crystal  case  theory  remark  B 1s core-level shift with respect to B_Si in the -1 charge state [eV]
diamond cubic Si  oxygen-boron pair (O_i–B_Si), charge -1, atom: B with 4 Si at 2.03 to 2.09 Å, part of the defect  HSE06 ΔSCF on r2SCAN geometries  such values missed their lab check, which had only other elements; one k-point can split like atoms by about 0.3 eV  -0.28